diamond cubic Si, Si_i, charge -1, spin 1/2, about C2v symmetry, nucleus: Si with 4 Si at 2.35 to 2.37 Å, 2.95 Å from the atom with the most spin, mean of 4 alike by HSE06 (remark: probably depends on the cell's size; sensitive to the k-mesh; the isotropic part lacks core polarization) => ²⁹Si isotropic hyperfine coupling constant -94.2 MHz, anisotropic HF interaction constant b for ²⁹Si (defined by A∥ = a + 2b) -2.31 MHz